Q: What does rev-vdW-DF2//r2SCAN+rVV10 give for InGaZnO4 (amorphous, OH-terminated, rearranged) with Cl substituted for OH at an areal density of 1.7 nm⁻² (1.16 nm² cell) (remark: one patch of a glass that a learned potential made)?
A: The change in the vacuum level from the unmodified surface, with potentials aligned deep in the slab is 0.61 eV.

Task: estimate the r2SCAN on r2SCAN+rVV10 geometries result for one Ne atom in amorphous SiO2 of low density (at one cell's bottleneck, centred 3.08 Å from the nearest atom of the undisturbed glass, closest contact Ne to O 3.08 Å) (remark: not checked against measurements; the glass is a bond-switching model; the barrier is only a lower bound for its path; a lower path may be missing; the top is approximate, as no saddle converged).
Answer: permeation barrier (highest point on the lowest-barrier path through the glass, relative to the free gas) -0.03 eV and percolation barrier for diffusion through the glass, measured from the deepest site 0.03 eV